Crystal & Symmetry & System & Method & Result \\
\hline
Cu2MnGaS4 & I-42m & at 300 K & r²SCAN & ω at 50% κ_ph accumulation (100 nm grains) 57 cm-1; ω at 90% κ_ph accumulation (100 nm grains) 120 cm-1 \\
UPdAs2 & P4/nmm & - & r²SCAN & DOS(E_F) (with SOC) 0.52 per eV per atom \\